| compound | space group | case | method | remark | WF [eV] |
|---|---|---|---|---|---|
| GeCSi6 | Cm | (010) surface, 7.3 Å film | DFT-LDA | - | 4.98 |
| rhombohedral Ge1 Sb2 Te4 | R3m, No. 160 | sheet, 2-layer-thick film | rev-vdW-DF2 | doubtful | 4.40 |
| L10 NiFe | P4/mmm | (110) surface, 8.7 Å film | GGA-PBEsol | - | 4.70 |
| AgAl | P-6m2 | (11-20) surface, 7.4 Å film | GGA-PBE | - | 4.22 |